We ran r2SCAN meta-GGA on a Cd substitutional on Ga next to the P vacancy in zinc-blende gallium(III) phosphide in F-43m, No. 216 (charge -2, atom: Ga with 3 P at 2.41 to 2.51 Å and 1 Cd at 2.74 Å, 2.1 Å from the defect) and found that its Bader charge of Ga (ground state) is 0.44 e and its change in the Bader charge of Ga (from the perfect crystal) is -0.36 e. We ran r2SCAN meta-GGA on Ga on Si's site in ZrSi2 in Cmcm (the lowest of the inequivalent sites) and found that its Bader charge of Ga is -0.29 e, its magnetic moment of Ga is 0 μB, its relaxation volume is 1.6 Å³, its shortest Ga-Si distance is 2.62 Å and its shortest Ga-Zr distance is 2.86 Å. When a Tc substitutional on Ga in CuAu-I ordered InGaAs2 in P-4m2, No. 115 (In and Ga in alternate (001) planes (the real alloy is mostly random), charge 0, atom: Ga with 4 As at 2.48 to 2.50 Å, 4.1 Å from the defect) is calculated with r2SCAN meta-GGA, the Bader charge of Ga (ground state) is 0.66 e and the change in the Bader charge of Ga (from the perfect crystal) is -0.02 e. When Ga diffusion by exchange with a vacancy in trigonal Ta2N (ditantalum nitride) in P-31m, No. 162 (on Ta's site, paired with a vacancy of Ta) is calculated with r2SCAN meta-GGA, the Bader charge of Ga (in the lowest state) is 0.01 e, the magnetic moment of Ga (in the lowest state) is 0 μB, the relaxation volume (in the lowest state) is -1.8 Å³, the shortest Ga-N distance (in the lowest state) is 2.02 Å and the shortest Ga-Ta distance (in the lowest state) is 2.58 Å. When a surface Ga atom (bonded to H and 3 O; 0.1 Å above the adsorbate-free surface's top heavy atom) beside reacted H2 (split into H (on Ga) and H (on O)) on bare β-Ga2O3(010) (coverage 0.73 per nm²) is calculated with r2SCAN on r2SCAN+rVV10 geometries (remark: the surface is metastable, as it has a lower form; other products may be lower), the Bader charge of Ga (ground state) is 1.66 e and the Bader charge of Ga (with the core hole, counting its charge) is 2.04 e. We ran r2SCAN meta-GGA on Ga substituting for Ta in amorphous Ta4N (mean over sites) (remark: a learned potential made the glass) and found that its Bader charge of Ga is -0.53 e, its Bader volume of Ga is 16.9 Å³, its magnetic moment of Ga is 0 μB and its distance from Ga to its nearest atom is 2.50 Å. We ran r2SCAN on r2SCAN+rVV10 geometries on a surface Ga atom (bonded to 3 N, and to C of the adsorbate; 0.1 Å above the adsorbate-free surface's top heavy atom; one of 2 alike) beside reacted GaMe3 (split into CH3Ga (on Ga and N) and 2 × CH3 (on Ga)) on clean GaN(10-10) slab (coverage 1.01 per nm²) (remark: other products may be lower) and found that its Bader charge of Ga (ground state) is 1.50 e and its Bader charge of Ga (with the core hole, counting its charge) is 1.79 e. We ran r2SCAN meta-GGA on a Ga-on-As antisite defect next to a Zn substitutional on Ga in cubic gallium(III) arsenide (charge -1) and found that its Bader charge of Ga (one atom 1.5 Å from the defect's centre) is 0.05 e, its Bader charge of As (mean over 3 atoms 3.0 Å from the defect's centre) is -0.68 e, its Bader charge of Ga (mean over 3 atoms 3.1 Å from the defect's centre) is 0.43 e, its Bader charge of Ga (mean over 2 atoms 4.2 Å from the defect's centre) is 0.67 e, its Bader charge of As (one atom 4.3 Å from the defect's centre) is -0.67 e and its Bader charge of Ga (mean over 3 atoms 5.0 Å from the defect's centre) is 0.66 e.